First-principles data

Formula  Case  Theory  Remark  Result
amorphous SiO2 surface with an OH density of 4.1 nm⁻²  MoCl5 adsorbed on a full inhibitor layer of benzotriazole (bound by benzotriazole + OH* → C6H4N3* + H2O; 2.1 per nm²), less one molecule per cell,, 1.45 nm² cell  transition-state theory on optB88-vdW//r²SCAN+rVV10  not checked against measurements; one patch of a glass that a learned potential made; the reference layer relaxed to a lower form; the slab has a lower form; with estimated vibrations  Arrhenius activation energy for molecular desorption (400 °C) 1.09 eV; log10[k_des,mol (s⁻¹)] at 250 °C 7.4; log10[k_des,mol (s⁻¹)] at 400 °C 9.8; log10[k_des,mol (s⁻¹)] at 550 °C 11.2
amorphous HfO2 surface with an OH density of 6.7 nm⁻²  bis(ethylcyclopentadienyl)ruthenium adsorbed on a full inhibitor layer of trimethoxy(propyl)silane (bound by Si(nPr)(OMe)3 + H* → SiC5H13O2* + CH4O; 2.5 per nm²), 1.19 nm² cell  transition-state theory on r²SCAN+rVV10  not checked against measurements; one patch of a glass that a learned potential made; with estimated vibrations  Arrhenius activation energy for molecular desorption (250 °C) 0.63 eV; log10 of the pre-exponential factor for molecular desorption in s⁻¹ at 250 °C 18.2; log10[k_des,mol (s⁻¹)] at 150 °C 10.7; log10[k_des,mol (s⁻¹)] at 250 °C 12.1; log10[k_des,mol (s⁻¹)] at 350 °C 13.1